r²SCAN with spin–orbit coupling run on C9H15NO (P21) finished: valence-band spin-splitting energy = 2 meV, spin splitting Δ_CB = 0.00 meV
r²SCAN with spin–orbit coupling run on As1 H1 Na4 O5 (Pnma) finished: valence-band spin-splitting energy = 0.00 meV, k-linear spin-splitting coefficient of the valence band = 0.00 eV Å, spin splitting Δ_CB = 0.00 meV, coefficient α of the linear-in-k spin splitting in the conduction band = 0.00 eV Å
r²SCAN with spin–orbit coupling run on Mo1 S2 Se2 W1 (P3̄m1) finished: valence-band spin-splitting energy = 0.00 meV, k-linear spin-splitting coefficient of the valence band = 0.00 eV Å, spin splitting Δ_CB = 0.00 meV, coefficient α of the linear-in-k spin splitting in the conduction band = 0.00 eV Å
r²SCAN with spin–orbit coupling run on Na2Ba2BiSb (P-6m2) finished: valence-band spin-splitting energy = 0.00 meV, spin splitting Δ_CB = 0.00 meV, coefficient α of the linear-in-k spin splitting in the conduction band = 0.08 eV Å
r²SCAN with spin–orbit coupling run on YSc2NpO8 (Cmmm) finished: valence-band spin-splitting energy = 0.00 meV, k-linear spin-splitting coefficient of the valence band = 0.00 eV Å, spin splitting Δ_CB = 0.00 meV, coefficient α of the linear-in-k spin splitting in the conduction band = 0.00 eV Å
r²SCAN with spin–orbit coupling run on C14H17N3S (P-1) finished: valence-band spin-splitting energy = 0.00 meV, k-linear spin-splitting coefficient of the valence band = 0.00 eV Å, spin splitting Δ_CB = 0.00 meV, coefficient α of the linear-in-k spin splitting in the conduction band = 0.00 eV Å
r²SCAN with spin–orbit coupling run on C9H8S3 (P212121) finished: valence-band spin-splitting energy = 7 meV, spin splitting Δ_CB = 0.00 meV
r²SCAN with spin–orbit coupling run on C₁₄H₁₃N₅O₅S (P1̄) finished: valence-band spin-splitting energy = 0.00 meV, k-linear spin-splitting coefficient of the valence band = 0.00 eV Å, spin splitting Δ_CB = 0.00 meV, coefficient α of the linear-in-k spin splitting in the conduction band = 0.00 eV Å
r²SCAN with spin–orbit coupling run on bismuth magnesium tantalum oxide (BiMgTaO₅) (P2₁/c) finished: valence-band spin-splitting energy = 0.00 meV, k-linear spin-splitting coefficient of the valence band = 0.00 eV Å, spin splitting Δ_CB = 0.00 meV, coefficient α of the linear-in-k spin splitting in the conduction band = 0.00 eV Å
r²SCAN with spin–orbit coupling run on mercury tungsten oxide (HgWO₄) (C2/c) finished: valence-band spin-splitting energy = 0.00 meV, k-linear spin-splitting coefficient of the valence band = 0.00 eV Å, spin splitting Δ_CB = 0.00 meV, coefficient α of the linear-in-k spin splitting in the conduction band = 0.00 eV Å
r²SCAN with spin–orbit coupling run on C₁₄H₁₄CdN₂O₅S₂ (C2/c) finished: valence-band spin-splitting energy = 0.00 meV, k-linear spin-splitting coefficient of the valence band = 0.00 eV Å, spin splitting Δ_CB = 0.00 meV, coefficient α of the linear-in-k spin splitting in the conduction band = 0.00 eV Å
r²SCAN with spin–orbit coupling run on cesium thallium gallium fluoride (CsTl₂GaF₆) (R3̄m) finished: valence-band spin-splitting energy = 0.00 meV, k-linear spin-splitting coefficient of the valence band = 0.00 eV Å, spin splitting Δ_CB = 0.00 meV, coefficient α of the linear-in-k spin splitting in the conduction band = 0.00 eV Å
r²SCAN with spin–orbit coupling run on C10H12AgF4N2NbO3 (Cmme) finished: valence-band spin-splitting energy = 0.00 meV, k-linear spin-splitting coefficient of the valence band = 0.00 eV Å, spin splitting Δ_CB = 0.00 meV, coefficient α of the linear-in-k spin splitting in the conduction band = 0.00 eV Å
r²SCAN with spin–orbit coupling run on francium lithium thallium chloride (Fr₂LiTlCl₆) (Fm3̄m) finished: valence-band spin-splitting energy = 0.00 meV, k-linear spin-splitting coefficient of the valence band = 0.00 eV Å, spin splitting Δ_CB = 0.00 meV, coefficient α of the linear-in-k spin splitting in the conduction band = 0.00 eV Å
r²SCAN with spin–orbit coupling run on Ca3 N8 O6 P6 (P3̄) finished: valence-band spin-splitting energy = 0.00 meV, k-linear spin-splitting coefficient of the valence band = 0.00 eV Å, spin splitting Δ_CB = 0.00 meV, coefficient α of the linear-in-k spin splitting in the conduction band = 0.00 eV Å
r²SCAN with spin–orbit coupling run on CuInSeS (I212121) finished: valence-band spin-splitting energy = 1 meV, k-linear spin-splitting coefficient of the valence band = 0.06 eV Å, spin splitting Δ_CB = 0.00 meV, coefficient α of the linear-in-k spin splitting in the conduction band = 0.21 eV Å